DFT results

ZrNb3C4 in R-3m, (01-18) surface by the study of adsorption in HSE06 (starting from r2SCAN's structures) → energy of oxygen adsorption with the Heyd–Scuseria–Ernzerhof (HSE06) functional 0.067 eV
CuZn3InS5 (101) surface in C2221, no. 20 by the study of adsorption in HSE06 (starting from r2SCAN's structures) → energy of oxygen adsorption with the Heyd–Scuseria–Ernzerhof (HSE06) functional 2.52 eV, energy of sulfur adsorption with the Heyd–Scuseria–Ernzerhof (HSE06) functional 0.90 eV, oxygen adsorption energy minus sulfur adsorption energy with the HSE06 hybrid functional 1.611 eV
Zr2Nb2C3 (31-1) surface in C2/m, no. 12 by the study of adsorption in HSE06 (starting from r2SCAN's structures) → energy of oxygen adsorption with the Heyd–Scuseria–Ernzerhof (HSE06) functional -2.188 eV
La2Ni2In (110) surface in Pbam, no. 55 by the study of adsorption in HSE06 (starting from r2SCAN+rVV10's structures) → energy of oxygen adsorption with the Heyd–Scuseria–Ernzerhof (HSE06) functional -1.65 eV
AgGeSiP3 in Cc, (010) surface by the study of adsorption in HSE06 (starting from r2SCAN's structures) → energy of oxygen adsorption with the Heyd–Scuseria–Ernzerhof (HSE06) functional 0.11 eV, energy of sulfur adsorption with the Heyd–Scuseria–Ernzerhof (HSE06) functional -0.07 eV, oxygen adsorption energy minus sulfur adsorption energy with the HSE06 hybrid functional 0.19 eV
Sc2AlSi in Amm2, (001) surface by the study of adsorption in HSE06 (starting from r2SCAN's structures) → energy of oxygen adsorption with the Heyd–Scuseria–Ernzerhof (HSE06) functional -1.917 eV
LaNi3Rh2 (110) surface in Cmmm, no. 65 by the study of adsorption in HSE06 (starting from r2SCAN's structures) → energy of oxygen adsorption with the Heyd–Scuseria–Ernzerhof (HSE06) functional -0.82 eV
BaAgP (10-12) surface in P63/mmc, no. 194 by the study of adsorption in HSE06 (starting from r2SCAN's structures) → energy of oxygen adsorption with the Heyd–Scuseria–Ernzerhof (HSE06) functional -0.25 eV, energy of sulfur adsorption with the Heyd–Scuseria–Ernzerhof (HSE06) functional -1.17 eV, oxygen adsorption energy minus sulfur adsorption energy with the HSE06 hybrid functional 0.92 eV
W2B (tungsten hemiboride) in I4/mcm, no. 140, (001) surface by the study of adsorption in HSE06 (starting from r2SCAN's structures) → energy of oxygen adsorption with the Heyd–Scuseria–Ernzerhof (HSE06) functional -1.858 eV
AgIn3As2Te2 (100) surface in P-4m2, no. 115 by the study of adsorption in HSE06 (starting from r2SCAN+rVV10's structures) (remark: on one of two sides that nearly tie) → energy of oxygen adsorption with the Heyd–Scuseria–Ernzerhof (HSE06) functional 1.47 eV, energy of sulfur adsorption with the Heyd–Scuseria–Ernzerhof (HSE06) functional 0.26 eV, oxygen adsorption energy minus sulfur adsorption energy with the HSE06 hybrid functional 1.209 eV
chalcopyrite cadmium germanium diphosphide (100) surface by the study of adsorption in HSE06 (starting from r2SCAN's structures) → energy of oxygen adsorption with the Heyd–Scuseria–Ernzerhof (HSE06) functional -0.14 eV, energy of sulfur adsorption with the Heyd–Scuseria–Ernzerhof (HSE06) functional -1.14 eV, oxygen adsorption energy minus sulfur adsorption energy with the HSE06 hybrid functional 1.00 eV
TlAgS (001) surface in Pnma, no. 62 by the study of adsorption in HSE06 (starting from r2SCAN's structures) → energy of oxygen adsorption with the Heyd–Scuseria–Ernzerhof (HSE06) functional 1.96 eV, energy of sulfur adsorption with the Heyd–Scuseria–Ernzerhof (HSE06) functional 0.56 eV, oxygen adsorption energy minus sulfur adsorption energy with the HSE06 hybrid functional 1.40 eV